Computed values

We ran r2SCAN on monoclinic ordered Au2In0.5Ga0.5Bi (P2/m, monoclinic) and found that its energy of formation is -0.06 eV/atom. We ran r2SCAN on hexagonal Ti4GeAsN2 (P-6m2, hexagonal) and found that its energy of formation is -1.35 eV/atom. We ran r²SCAN+rVV10 on orthorhombic Cs2LiGeBr5 (Cmc2_1, orthorhombic) and found that its energy of formation is -1.49 eV/atom. When tetragonal intermetallic RhCu5Au4 (P4/mmm, tetragonal) is calculated with r2SCAN, the energy of formation is -0.02 eV/atom.